Compound  Method  Remark  Thermochemical threshold energy at 0 K [eV]
gas-phase dissociative electron attachment e⁻ + TaCl4(OPh) → TaCl3(OPh) + Cl⁻  ωB97M-V//ωB97X-D3(BJ)  not checked against measurements  0.22
gas-phase dissociative electron attachment e⁻ + Zr(NMe2)2(OH) → Zr(NMe2)2 + OH⁻  B2GP-PLYP-D3(BJ)//ωB97X-D3(BJ)  not checked against measurements; a ground state's spin is unsure  3.94
the gas-phase ion-pair formation e⁻ + AlPhCl → AlPh⁺ + Cl⁻ + e⁻  PBE0-D3(BJ)//ωB97X-D3(BJ)  not checked against measurements  7.62
gas-phase dissociative electron attachment e⁻ + AlHEt2 → AlHEt + C2H5⁻  B2GP-PLYP-D3(BJ)//ωB97X-D3(BJ)  not checked against measurements  3.51